Computed values

1. Li<sub>2</sub>LuInO<sub>4</sub> (I-4m2): PBEsol (remark: doubtful) hole effective mass (harmonic mean over directions) 1.044 m₀, elastic modulus C<sub>11</sub> 184.4 GPa, elastic modulus C<sub>12</sub> 189.1 GPa
2. Sc<sub>5</sub>BN<sub>6</sub> (P3m1): r2SCAN (remark: doubtful) hole effective mass (harmonic mean over directions) 3.099 m₀
3. ScPb<sub>2</sub>TaO<sub>6</sub> (Pmm2), ε_[001] = -1%, uniaxial: r2SCAN (remark: doubtful) hole effective mass (harmonic mean over directions) 0.589 m₀
4. ScB4N5 (R3m): PBE hole effective mass (harmonic mean over directions) 0.756 m₀
5. AlB2N3 (Fmm2): vdW-DF-cx (remark: doubtful) hole effective mass (harmonic mean over directions) 1.054 m₀
6. SrAl2TiO6 (I-42m): AM05 hole effective mass (harmonic mean over directions) 1.017 m₀
7. Ta<sub>2</sub>NbVO<sub>10</sub> (Pm), biaxial ε<sub>∥</sub> = +1%, (100) plane: r2SCAN hole effective mass (harmonic mean over directions) 2.627 m₀, strain energy per atom 3.406 meV atom⁻¹, mean in-plane normal stress in the tension-positive convention 4.335 GPa
8. La<sub>2</sub>ScAlO<sub>6</sub> (P4/mmm): LDA hole effective mass (harmonic mean over directions) 0.734 m₀